Computed values

Q: What does rev-vdW-DF2 give for solid W(C3H5N)(MeCN)Cl4 (C3H5N has SMILES C=CC[N-2]) (molecular crystal, space group P21, 2 formula units per primitive cell, an ordered model of a disordered crystal) (remark: this method missed its lab check on differences between like compounds; melting and decomposition are ignored; this method overstates metal-organics' vapor pressures, on average over tenfold; a free molecule has an imaginary mode; this functional's sublimation energies depend on the pseudopotentials)?
A: The log10 of the vapor pressure in Pa (25 °C) is -5.6, the log10 of the vapor pressure in Pa (125 °C) is 0.3, the log10 of the vapor pressure in Pa (175 °C) is 2.2, the log10 of the vapor pressure in Pa (225 °C) is 3.7 and the sublimation temperature at a vapor pressure of 1 Torr is 446 K.

Task: estimate the PBEsol ΔSCF on r²SCAN+rVV10 geometries result for a surface O atom (bonded to 2 Hf, and to B of the adsorbate; level with the adsorbate-free surface's top heavy atom) beside intact adsorbed BCl3 on bare, unpassivated (-111) surface of the monoclinic polymorph of HfO2 (adsorbate coverage of 0.76 per nm²) (remark: its lab check passed, but had no case like this).
Answer: core-level O 1s binding energy (from the vacuum level of the adsorbate-free surface, calibrated to one measured line) 536.41 eV and core-level O 1s binding-energy shift (relative to the substrate's own line) 0.76 eV